Simulation summary

InCrTaO₆ in P4₂nm, tetragonal
functional: r2SCAN+U
other spins edge below the valence band top: 0.31 eV
other spins edge above the conduction band bottom: 1.77 eV

V3TeI4Cl3 in Cm
functional: r2SCAN+U+rVV10
other spins edge below the valence band top: 0.06 eV
other spins edge above the conduction band bottom: 1.53 eV

C14H16CuF6N8O6S2 in P-1
functional: r2SCAN+rVV10
other spins edge below the valence band top: 0.30 eV
other spins edge above the conduction band bottom: 2.51 eV

CuGaRhO₄ in P4₁22, tetragonal
functional: r2SCAN+U
other spins edge below the valence band top: 0.19 eV
other spins edge above the conduction band bottom: 1.69 eV

NaIn₂NpBr₆ in R3, rhombohedral
functional: r2SCAN+U
other spins edge below the valence band top: 0.54 eV
other spins edge above the conduction band bottom: 0.56 eV

Sc₂ZrF₁₁ in Ibam, orthorhombic
functional: r2SCAN
other spins edge below the valence band top: 0.04 eV
other spins edge above the conduction band bottom: 4.75 eV

Rb₂LiGdCl₆ in Fm3̄m, cubic
functional: r2SCAN+rVV10
other spins edge below the valence band top: 0.00 eV
other spins edge above the conduction band bottom: 0.95 eV

Rb₃Eu(PO₄)₂ in P3̄m1, trigonal
functional: r2SCAN
other spins edge below the valence band top: 0.20 eV
other spins edge above the conduction band bottom: 3.96 eV

Sr₂BiNiO₆ in I4/m, tetragonal
functional: r2SCAN+U
other spins edge below the valence band top: 0.64 eV
other spins edge above the conduction band bottom: 0.66 eV

KMo₂O₂(PO₄)(P₂O₇) in C2/c, monoclinic
functional: r2SCAN+U
other spins edge below the valence band top: 1.23 eV
other spins edge above the conduction band bottom: 0.44 eV

Mg₂MnGaN₄ in Pmn2₁, orthorhombic
functional: r2SCAN
other spins edge below the valence band top: 1.25 eV
other spins edge above the conduction band bottom: 0.75 eV

CeHS in P6₃/mmc, hexagonal
functional: r2SCAN
other spins edge below the valence band top: 2.24 eV
other spins edge above the conduction band bottom: 0.23 eV

Cs₂RbVF₆ in R3̄m, rhombohedral
functional: r2SCAN+U
other spins edge below the valence band top: 3.58 eV
other spins edge above the conduction band bottom: 1.22 eV

CsTlWBr₆ in P3̄1c, trigonal
functional: r2SCAN+U+rVV10
other spins edge below the valence band top: 0.70 eV
other spins edge above the conduction band bottom: 1.11 eV

HgInNpI6 in P312
functional: r2SCAN+U
other spins edge below the valence band top: 0.12 eV
other spins edge above the conduction band bottom: 0.07 eV

Na₂ReF₆ in P4₂/mnm, tetragonal
functional: r2SCAN
other spins edge below the valence band top: 3.74 eV
other spins edge above the conduction band bottom: 1.51 eV

Mo₃O₄(PO₄)₃ in P1̄, triclinic
functional: r2SCAN+U
other spins edge below the valence band top: 1.34 eV
other spins edge above the conduction band bottom: 0.08 eV

YMn₃(BO₃)₄ in R3, rhombohedral
functional: r2SCAN+U
other spins edge below the valence band top: 1.09 eV
other spins edge above the conduction band bottom: 2.39 eV

RbTl₃Cr₂Cl₉ in P3̄m1, trigonal
functional: r2SCAN+U+rVV10
other spins edge below the valence band top: 2.13 eV
other spins edge above the conduction band bottom: 1.74 eV

Fr4NpO5 in I4
functional: r2SCAN+U
other spins edge below the valence band top: 0.06 eV
other spins edge above the conduction band bottom: 0.75 eV

Na₂CeMnCl₈ in P2/m, monoclinic
functional: r2SCAN+U+rVV10
other spins edge below the valence band top: 0.74 eV
other spins edge above the conduction band bottom: 0.05 eV

ZnCrSnF₆ in Cc, monoclinic
functional: r2SCAN+U
other spins edge below the valence band top: 1.65 eV
other spins edge above the conduction band bottom: 0.21 eV

NiInGaF₆ in P312, trigonal
functional: r2SCAN+U
other spins edge below the valence band top: 0.09 eV
other spins edge above the conduction band bottom: 0.37 eV

V(C₄O₄)(OH)·3H₂O in P1̄, triclinic
functional: r2SCAN+U+rVV10
other spins edge below the valence band top: 0.41 eV
other spins edge above the conduction band bottom: 0.88 eV